DFT results

| Formula | Space group | Case | Theory | Remark | Result |
|---|---|---|---|---|---|
| amorphous In-Zn-O with In:Zn = 1:1 | - | In atom (bonded to 4 O and 1 H; to 5 O without the defect; 2.16 Å from the defect) at an O vacancy holding two H (charge +2; as one H on metal and a hydroxyl; the missing O was bonded to 4 In; nearest metals In at 1.9 Å, In at 2.2 Å, In at 2.3 Å, In at 2.3 Å and Zn at 3.5 Å) | LAK on r²SCAN geometries | such values missed their lab check, which had only other elements; a learned potential made the glass | ¹¹⁵In quadrupole coupling C_Q (eQV_zz/h) -233 MHz |
| tetragonal (P42/nmc) HfO2 with Pb on 3.12% of the cation sites and compensating vacancies on 1.56% of the O sites | - | stress-free, one quasi-random Hf31PbO63 cell | DFT-PBEsol | not checked against measurements; the tetragonal cell is distorted, and is tetragonal only on average | one third of the trace of the optical dielectric tensor 5.22 |
| nitrided GeO2 on Ge(001) | - | mean line of the regular Ge atoms inside the Ge in a stack | r²SCAN ΔSCF on HSE06 geometries | one small model of the interface | difference of the Ge 2p binding energy from that of gaseous GeH4 (the solid's counted from the valence band maximum of Ge, and the gas's from the vacuum level) -7.46 eV |
| O diffusion along the Σ5 (001) twist grain boundary in fcc Rh | - | - | DFT-PBEsol | the same calculation in r2SCAN missed its lab check | diffusion activation energy along [310], including any defect formation 1.24 eV; diffusion activation energy along [-130], including any defect formation 1.24 eV; minimum activation energy over directions, referenced to bulk diffusion -0.25 eV; difference between grain-boundary and bulk activation energies plus segregation energy (lowest-barrier direction) -1.73 eV |
| P42/nmc tetragonal Hf0.5Zr0.5O2, Al on 6.25% of cation sites, compensating O vacancies on 1.56% of O sites | - | clamped to the polar phase's (111) plane at -2% biaxial strain, in its own lowest orientation, one quasi-random Hf15Zr15Al2O63 cell | DFT (LDA) | not checked against measurements; the tetragonal cell is distorted, and is tetragonal only on average | calculated band gap (counting any defect levels) 4.0 eV |
| A-type lanthanum oxide | - | substitutional Mn impurity at the La site (MnLa), net spin 3 μB at charge +1 and 4 μB at charge 0, in a metastable form at charge +1 | hybrid DFT (HSE06) | one charge is never the lowest (negative U); may be a broken-symmetry spin state; the host also self-traps holes; from an extrapolated curve; such barriers missed their lab check, and real ones can be far lower | classical hole trapping barrier from configuration-coordinate potential energy curves, defect charge 0 before capture 0.03 eV; nonradiative hole capture barrier in the Marcus approximation, charge state 0 before capture 0.04 eV |
| S substituting for Ni at the Σ5 (310)[001] symmetric tilt grain boundary in fluorite NiSi2 | - | substituting for Ni 0.3 Å from the boundary plane, one solute atom per 0.92 nm² | DFT (r2SCAN) | not checked against measurements; the solute relaxes over 1 Å off that site | E_seg vs. substitutional solute in bulk NiSi2 (E_seg < 0: segregation favored) -1.78 eV |
| β-Si3N4(0001) functionalized with NH2 at 6.0/nm² and NH at 6.0/nm² | - | band of the rock of CH3 bonded to Si (the 2nd highest in wavenumber of 3 such; one mode per cell) at the reacting site after the step N-H* + SiMe3Cl → N-SiMe2Cl* + CH4, 1.5 nm² cell | r²SCAN+rVV10 | the product may have lower forms | contrib. of named motion to band 78 % |
| gas-phase reaction InMe2(dmp) + HF → InMe2F + NMe2Pr | - | dmp: 3-dimethylaminopropyl | CCSD(T)//PBE0-D3(BJ) | not checked against measurements | ΔH_rxn at 298 K -34.4 kJ/mol |
| bixbyite indium oxide | Ia-3, no. 206 | N–N defect pair (NO–NO), charge +1, spin 1/2, about C2 symmetry, nucleus: O with 4 In at 2.16 to 2.22 Å, 3.44 Å from the atom with the most spin, mean of 2 alike | DD-PBE0 on HSE06 geometries | - | ¹⁷O A_iso 2.54 MHz; ¹⁷O anisotropic HFCC A_aniso (A∥ = A_iso + 2A_aniso) 0.58 MHz; oxygen-17 quadrupole coupling constant (QCC) 1.40 MHz; local spin population from Voronoi analysis -0.003 electrons |
| clean (001)-oriented monoclinic HfO2 surface | - | O atom (bonded to H and C, and to Hf of the surface; donating an H bond to O) of intact adsorbed acetic acid, coverage 0.95 per nm² | PBEsol ΔSCF on r²SCAN+rVV10 geometries | not checked against measurements; the surface is metastable, as it has a lower form; at best metastable, as a reacted form is lower; a bond of the surface opens | O 1s core-electron binding energy shift (ΔCEBE) relative to the O with bonded neighbours H and C in AcOH vapour -1.43 eV |
| amorphous InGaZnO4 cooled from the melt at 3 K/ps | - | O atom (bonded to 3 In; 3.30 Å from the defect) at interstitial H (charge +1; as a hydroxyl; nearest metals Ga at 2.5 Å, Ga at 2.5 Å, In at 2.7 Å, In at 2.7 Å and In at 3.0 Å) | LAK on r²SCAN geometries | such values missed their lab check; a learned potential made the glass | electric quadrupole coupling constant C_Q of the O-17 nucleus 4.38 MHz |
| vapor-phase oxidative addition (OA) step W(CO)5 + SiH2Cl2 → WH(SiHCl2)(CO)5 | - | - | PBE0-D3(BJ)//ωB97X-D3(BJ) | the same calculation in ωB97M-V missed its lab check on activation energies | ΔH‡(298 K) relative to separated reactants on the singlet surface -26.8 kJ/mol |
| amorphous TiO2 with 4.1 OH/nm² | - | dicarbonyl(methylcyclopentadienyl)(nitrosyl)molybdenum adsorbed, 1.46 nm² cell | optB88-vdW//r²SCAN+rVV10 | not checked against measurements; one patch of a glass that a learned potential made | adsorption energy of the intact molecule, negative when bound -1.12 eV |
| reaction Al(C2H5)(Cp)* → Al(C2H5)* + (Cp)* on Al-terminated θ-CuAl2(001) | - | - | rev-vdW-DF2 | this method puts whole depositions too far uphill; a bond is so stretched that an adsorbate may be little more than its pieces | reaction energy relative to isolated adsorbed species, without coadsorbate interactions -0.20 eV |
| fcc-Ir(111)/rs-TaN(111)/fcc-Ir(111) with an N-terminated, 7-atomic-layer TaN film | - | listed from the bottom up, matched at 4:3:4 surface cells, strained by up to 0.7%, each crystal's close-packed rows turned from the last one's by 30° then 30°, the two leads twinned | DFT (r2SCAN) | an idealized interface; a lower structure may exist | interface spacing between TaN and the top Ir 2.11 Å; shortest N-Ir distance across the top TaN/Ir interface 2.17 Å; shortest Ta-Ir distance across the top TaN/Ir interface 2.43 Å |
| amorphous In-Ga-Zn oxide (In:Ga:Zn = 5:1:3) | - | In atom (bonded to 6 O at 2.12 to 2.44 Å), defect-free, quenched sample 2 | r²SCAN with semicore states | such values missed their lab check, which had only other elements; a learned potential made the glass | ¹¹⁵In quadrupole coupling C_Q (eQV_zz/h) -207 MHz |
| bare Co(0001) | - | reaction Ta(NMe2)5 → C10H29N5Ta* + H* (by C-H scission; Ta(NMe2)5 = pentakis(dimethylamido)tantalum), 0.84 nm² cell, gas at 10 Pa | transition-state theory on r²SCAN+rVV10 | this method missed its lab check on sticking probabilities; crowded by its periodic images | Arrhenius Ea of the reaction from the adsorbed state at 250 °C 0.28 eV; log10 of the prefactor of the reaction from the adsorbed state in s⁻¹ at 250 °C 12.6; log10 of the forward rate constant from the adsorbed state (s⁻¹) at 250 °C 9.9; log10 of the reverse rate constant in s⁻¹ at 250 °C 5.4; log10 of the reaction probability at 250 °C 0.0 |
| amorphous Y2O3 on amorphous SiO2 | - | Y atom (bonded to 6 O at 2.17 to 2.42 Å; 5.1 Å into the amorphous Y2O3 from the interface) in a stack | hybrid DFT (HSE06) | one small model of the interface | ground-state intrinsic atomic orbital (IAO) charge on the yttrium atom 1.23 e |
| Mo_2 on the (101) face of α-cristobalite SiO2, single silanol number 4.9 OH/nm² | - | lowest form found, unreacted with the surface | HSE06+D3(BJ)//r²SCAN+rVV10 | the same calculation in r2SCAN+rVV10 missed its lab check; rests on an intact structure that is metastable against reacting with the surface; the program warned about an electronic state | binding energy per atom relative to isolated adatoms (positive = bound) 1.28 eV; E_(N−1) + E1 − EN (adsorbed clusters and isolated adatom) 2.57 eV |
| HfZrO4 | Pc | interstitial Ga, an ordered alloy, in the lowest form on its migration path | DFT-PBEsol | a rival form or path lies close; not checked against measurements | ΔV_rel (q = +3, EF = EV) 16.8 Å³; Ω_rel for q = +3 with EF at the conduction-band minimum 23.6 Å³ |
| an isolated pair of neutral He and Ar atoms | - | lowest electronic state found, positive if the Ar end is positive | scalar-relativistic r²SCAN | - | dipole at 1.2 Å internuclear separation -0.97 D; dipole at 1.3 Å internuclear separation -0.76 D; dipole at 1.4 Å internuclear separation -0.61 D; dipole at 1.5 Å internuclear separation -0.49 D; dipole at 1.6 Å internuclear separation -0.40 D; dipole at 1.8 Å internuclear separation -0.26 D |
| clean Cu(111) surface versus an a-SiO2 surface with 4.1 OH groups per nm² | - | initial uptake of HfCl4 after the inhibitor butyl(dimethylamino)dimethylsilane (100 Pa; a full layer wherever it stays), precursor at 10 Pa | transition-state theory on rev-vdW-DF2//r²SCAN+rVV10 (no better than guessing on published processes) | this method missed its lab check on sticking probabilities; first steps on ideal surfaces, not a film's selectivity; one patch of a glass that a learned potential made; the limits are for a further step that takes 1 s or no time; the slab has a lower form; this approach missed its lab check on selectivity; uptake on Cu(111) is rough; uptake on SiO2 may be too high | lower bound on the base-10 logarithm of the uptake rate on Cu(111) relative to SiO2 at 150 °C -2.3; lower bound on the base-10 logarithm of the uptake rate on Cu(111) relative to SiO2 at 250 °C -4.1; lower bound on the base-10 logarithm of the uptake rate on Cu(111) relative to SiO2 at 350 °C -5.3; upper limit of log10 of the uptake rate on Cu(111) over that on SiO2 at 150 °C 6.5; upper limit of log10 of the uptake rate on Cu(111) over that on SiO2 at 250 °C 6.1; upper limit of log10 of the uptake rate on Cu(111) over that on SiO2 at 350 °C 5.7 |
| rhombohedral antimony telluride | R-3m, no. 166 | substitutional C impurity at the Te site (CTe), on the 6c site with 3 Sb neighbours at a mean 3.00 Å, with the pure elements as reservoirs | r²SCAN+rVV10 with HSE06 band edges | an unsure finite-size correction; not checked against measurements | defect formation energy E^f for a mid-gap Fermi level 3.64 eV; energetically most favorable charge state, Fermi level halfway between VBM and CBM -2 e |